DD-RSH-CAM run on beta-silicon carbide, substitutional Ca impurity at the Si site (remark: a charge may not be stable) finished: zero-phonon transition energy for hole capture by the q = -1 defect = 1.43 eV, relaxation energy for hole capture in charge state -1 = 0.43 eV, ⟨ħω⟩ (h⁺ capture, initial q = -1) = 60 meV, HR factor S, lower limit (h⁺ capture, charge state -1) = 7.2, classical NMP hole-capture barrier (initial charge state -1) = 0.57 eV, vertical emission energy for radiative hole capture by the -1 state = 1.00 eV
r2SCAN with semicore states run on amorphous In-Ga-Zn oxide (In:Ga:Zn = 1:1:2), O atom (bonded to 1 Ga and 2 Zn at 1.81 to 1.96 Å), defect-free, quenched sample 2 (remark: such values missed their lab check; a learned potential made the glass) finished: ¹⁷O quadrupolar coupling constant C_Q = 4.85 MHz
RPBE run on (201)-twin boundary in MnP-prototype NiSi (remark: not checked against measurements) finished: interfacial energy of the grain boundary = 0.703 J/m²
r2SCAN ΔSCF on r2SCAN+rVV10 geometries run on bare Co(0001), C atom (in CH3Ga; bonded to 3 H and Ga) of reacted GaMe3 (split into CH3Ga (on Co) and 2 × CH3 (on Co)), coverage 1.19 per nm² (remark: not checked against measurements; other products may be lower) finished: initial-state part of the C 1s shift (relative to C bonded to 3 H and Ga in gaseous GaMe3, after adding the adsorbate-free surface's work function) = 1.54 eV